intermetallic CaCuAl (I4/mmm, #139), neutral native copper interstitial (Cuᵢ), supercell of 30 atoms; r2SCAN+rVV10; density of electronic states g(E) within roughly 0.4 eV on either side of the Fermi level: 0.339 states/eV per atom
D03 triiron aluminide, chromium-for-iron substitution (Cr_Fe) (next to 8 Fe), 1 of 24 replaced; BEEF-vdW (remark: doubtful); density of electronic states g(E) within roughly 0.4 eV on either side of the Fermi level: 1.034 states/eV per atom; spin polarization near E_F: -40.95 %; net spin magnetic moment per cell: 44.23 μB; highest spin moment of any atom: 2.451 μB
Ga2AlN2As (P3m1), Cd substituting for Al (3-fold site), 1 in 6; vdW-DF2; density of electronic states g(E) within roughly 0.4 eV on either side of the Fermi level: 0.082 states/eV per atom
Zr2TiGe2 (P4/mbm), neutral Zr vacancy, 30-atom cell; mBEEF; density of electronic states g(E) within roughly 0.4 eV on either side of the Fermi level: 0.819 states/eV per atom
gadolinium ruthenium silicide GdRu₂Si₂ (I4/mmm, #139), gallium-for-silicon substitution (Ga_Si), doped with 10% gallium; DFT (PBEsol); density of electronic states g(E) within roughly 0.4 eV on either side of the Fermi level: 0.565 states/eV per atom; spin polarization near E_F: -6.53 %; net spin magnetic moment per cell: 35.72 μB; highest spin moment of any atom: 7.026 μB
ordered In₀.₈Ga₀.₂As₀.₂Sb₀.₈ (R3m, #160); DFT (PBEsol); density of electronic states g(E) within roughly 0.4 eV on either side of the Fermi level: 0.068 states/eV per atom
calcium zinc germanide CaZn₄Ge₃ (P4/mmm, #123), neutral calcium-site vacancy (V_Ca), supercell of 32 atoms; DFT (r2SCAN); density of electronic states g(E) within roughly 0.4 eV on either side of the Fermi level: 0.199 states/eV per atom
iron nickel boride FeNiB (Pmma, #51), neutral boron-site vacancy (V_B) (next to 3 Fe and 6 Ni), supercell of 36 atoms; r2SCAN+rVV10; density of electronic states g(E) within roughly 0.4 eV on either side of the Fermi level: 0.658 states/eV per atom; spin polarization near E_F: -57.01 %; net spin magnetic moment per cell: 35.82 μB; highest spin moment of any atom: 2.825 μB
intermetallic Ni₃Cu (Imm2, #44); DFT (r2SCAN); density of electronic states g(E) within roughly 0.4 eV on either side of the Fermi level: 1.056 states/eV per atom; spin polarization near E_F: -68.60 %; highest spin moment of any atom: 0.667 μB
ordered TiMnRhGa₀.₅Al₀.₅ (P4̄m2, #115); DFT (PBEsol); density of electronic states g(E) within roughly 0.4 eV on either side of the Fermi level: 0.894 states/eV per atom; spin polarization near E_F: -73.97 %; highest spin moment of any atom: 1.096 μB
intermetallic NiSn₄ (P4/nbm, #125), aluminum-for-tin substitution (Al_Sn), doped with 12.5% aluminum; DFT (PBEsol); density of electronic states g(E) within roughly 0.4 eV on either side of the Fermi level: 0.440 states/eV per atom
lanthanum telluride La₂Te₅ (P2₁/m, #11), chlorine-for-tellurium substitution (Cl_Te) (site 5 of 5), 1 of 20 replaced; MVS; density of electronic states g(E) within roughly 0.4 eV on either side of the Fermi level: 0.236 states/eV per atom
intermetallic MgScZr (P4/nmm, #129), neutral oxygen in an interstitial position (Oᵢ), supercell of 24 atoms; DFT (PBEsol); density of electronic states g(E) within roughly 0.4 eV on either side of the Fermi level: 0.883 states/eV per atom
copper iron selenide Cu₃FeSe₄ (P4̄3m, #215), chromium-for-iron substitution (Cr_Fe), 1 of 4 replaced; DFT (PBEsol); density of electronic states g(E) within roughly 0.4 eV on either side of the Fermi level: 0.406 states/eV per atom; spin polarization near E_F: 66.70 %; net spin magnetic moment per cell: 10 μB; highest spin moment of any atom: 2.695 μB
SnSTe (Imma, #74); DFT (r2SCAN); density of electronic states g(E) within roughly 0.4 eV on either side of the Fermi level: 0.201 states/eV per atom
W₃GeSi₅ (Fmm2, #42); vdW-DF2; density of electronic states g(E) within roughly 0.4 eV on either side of the Fermi level: 0.157 states/eV per atom